DFT-r2SCAN run on MnNi4Be3 (P4/mmm), (110) surface finished: work function = 4.81 eV
r2SCAN+U with independent particles and r2SCAN+U's gap run on La2CuScO6 (P21/c) finished: variation of the optical absorption onset with polarisation = 0.03 eV, ion-clamped dielectric constant within the independent-particle approximation (IPA) = 6.64, optical absorption coefficient α at 589 nm = 23.51 per μm
DFT-r2SCAN run on Al1 N2 Ta1(10-11) surface (P6₃/mmc) finished: ionization potential (IP) = 3.91 eV
DFT-r2SCAN run on Al2 Li1 Ti1 (I4/mmm) finished: formation energy = -0.14 eV atom⁻¹
DFT-r2SCAN run on Ni1 O36 Sr18 Ti8 (C2/m) finished: ε_inf = 4.81, lowest optical phonon frequency at Γ = 84 cm⁻¹, highest optical phonon frequency for q → 0 including the nonanalytic term = 816 cm⁻¹, static birefringence = 3.33, ω_min of the polar optical modes = 103 cm⁻¹
optB86b-vdW run on Cu4 Se3 (R-3m) finished: mass per unit volume = 6.22 g/cm^3, energy relative to competing phases = 59 meV per atom, DOS at the Fermi level = 0.70 per eV per atom
Boltzmann equation in PET-MAD, on a structure that the potential relaxed and DFT didn't run on ordered Cd₀.₂Zn₀.₈O (P-4m2), temperature: 300 finished: direction-averaged lattice thermal conductivity at 300 K from the phonon BTE with a machine-learning interatomic potential = 17.18 W/(m·K), κL along the highest-κL direction (BTE, MLIP, 300 K) = 20.88 W/(m·K), min. principal κL (300 K, BTE, MLIP) = 9.79 W/(m·K), max/min LTC anisotropy at 300 K (MLIP-BTE) = 2.13, κL,avg (300 K, isotopically pure, BTE, MLIP) = 18.61 W/(m·K), average phonon linewidth-to-frequency ratio at 300 K from the Boltzmann transport equation with a machine-learned interatomic potential = 0.85 %
HSE06+D3 run on BONH2 (P21/m) finished: V/N = 8.8 A^3/atom